Within r²SCAN+rVV10, MnRhBi₃ in Cmmm is found to have a K0 of 47 GPa.
Within r2SCAN, Cs₂Li₂P₂Se₆ in P2₁/c is found to have a G-modulus of 6 GPa and a modulus of elasticity of 16 GPa.